Calculated properties

Calculations on host-atom diffusion in bulk Mo with r2SCAN (remark: this method missed its lab check) yield a migration barrier of the Mo self-interstitial of 0.07 eV.